A surface Ga atom (bonded to 3 N, and to Cl of the adsorbate; 0.2 Å below the adsorbate-free surface's top heavy atom; one of 2 alike) beside reacted SiCl4 (split into Cl3Si (on Ga and N) and Cl (on Ga)) on pristine GaN (10-10) facet (adsorbed at a surface density of 1.01 × 10¹⁴ per cm²) was studied in HSE06 ΔSCF on r2SCAN+rVV10 geometries (remark: its lab check passed, but had no case like this; its calibration, in a metal, may not carry over; other products may be lower), where its Ga 2p3/2 core-level binding energy (CLBE, from the surface's pre-adsorption vacuum level, aligned to one measured peak) equals 1121.98 eV.